Computed values

Compound; System; Method; Remark; Result
hydroxylated monoclinic HfO2(001) with 7.6 bridging OH/nm²; reaction O-H* + AlMe2Cl → O-AlMeCl* + CH4 (first ligand exchange), in-plane supercell area 1.06 nm²; r²SCAN+rVV10; -; bond distance of the new Al-O bond in the product state 1.83 Å
hydroxylated h-La2O3(0001) with 10.0 OH/nm²; reaction O-H* + AlCl3 → O-AlCl2* + HCl (first ligand exchange), in-plane supercell area 1.20 nm²; r²SCAN+rVV10; -; bond distance of the new Al-O bond in the product state 1.71 Å
a-Al2O3 (7.2 OH/nm²); reaction OH* + OctPO3H2 → C8H18O3P* + H2O (OctPO3H2 = octylphosphonic acid), in-plane cell area 2.22 nm²; r²SCAN+rVV10; "one patch of a glass that a learned potential made; other bonds change too; the path is probably at a poor site; the slab has a lower form"; product-state length of the newly formed Al–O bond 2.01 Å
(101)-oriented alpha-cristobalite SiO2 with a silanol number of 4.9 OH/nm2 (all single silanols); "reaction O-AlCl2* + OH → O-AlCl(OH)* + Cl (ligand's substitution by a radical; following O-H* + AlCl3 → O-AlCl2* + HCl; the grafted Al is bonded to one O and one OH of the surface), A_cell = 1.63 nm²"; r²SCAN+rVV10; -; final-state Al–O bond length (new bond) 1.72 Å